Calculated properties

With r²SCAN+rVV10, we obtain for TaMoSe₄ [P-6m2] an E_f of -0.83 eV atom⁻¹.